* CaAgAu2Zn2 (space group P-3m1): DFT (r2SCAN) maximum ρλ over the transport axes 20.2 ×10⁻¹⁶ Ω m²
* HfMn3Pt12 (space group P4/mmm): DFT (r2SCAN) maximum ρλ over the transport axes 15.2 ×10⁻¹⁶ Ω m², spin polarization of the current 10 %
* Sr2Au (space group Pnnm): DFT (r2SCAN) maximum ρλ over the transport axes 35.6 ×10⁻¹⁶ Ω m²
* CaTi2Pt2 (space group I4/mmm): DFT (r2SCAN) maximum ρλ over the transport axes 26.0 ×10⁻¹⁶ Ω m²
* Pt3Zn8 (space group C2/m): DFT (r2SCAN) maximum ρλ over the transport axes 20.0 ×10⁻¹⁶ Ω m²
* Zr2MnAl (space group P4/mmm): DFT (r2SCAN) maximum ρλ over the transport axes 51.0 ×10⁻¹⁶ Ω m²
* BaCa2Pt (space group Cmcm): DFT (r2SCAN) maximum ρλ over the transport axes 45.1 ×10⁻¹⁶ Ω m²
* Mg4HfIn5 (space group P4/mmm): DFT (r2SCAN) maximum ρλ over the transport axes 17.8 ×10⁻¹⁶ Ω m²